With MACE-MPA-0+D3(BJ) (machine-learned potential), we obtain for Sn2S3Se in Cm (+1.5% biaxial strain in the (100) plane) a strain energy of 5.042 meV/atom and a mean in-plane stress (negative in compression) of 2.256 GPa.
Calculations on WMoGe₂Si₂ in P4mm, tetragonal with GGA-PBEsol yield a mean density of states in a window of roughly ±0.2 eV centred on EF of 0.148 states/eV per atom.
Calculations on AlB2-type HfB2 in P6/mmm (+2.4% biaxial strain in the (0001) plane) with DFT-LDA (remark: without LO-TO splitting) yield a highest phonon wavenumber at q = 0 (without LO–TO splitting) of 757 cm⁻¹.
Calculations on MgSb2O5 in Cmcm with SCAN yield a mean density of states in a window of roughly ±0.4 eV centred on EF of 0.197 states/eV per atom.
With r2SCANh, we obtain for Li₄AgCl₅ in I4/mmm, tetragonal a theoretical smallest direct gap of 5.244 eV.
With WC, we obtain for HfZr₂Ta₂N₅ in R-3m, rhombohedral a mean density of states in a window of roughly ±0.2 eV centred on EF of 0.345 states/eV per atom.
Calculations on Hf2ZrS6 in P-3m1 (+4.5% shear strain between [11-20] and [1-100]) with LDA (VWN) yield a theoretical smallest direct gap of 1.125 eV.
Calculations on Ba₂ZrTiO₆ in Fm-3m, cubic with GGA-PBE yield an average volume per atom of 14.0 A^3/atom.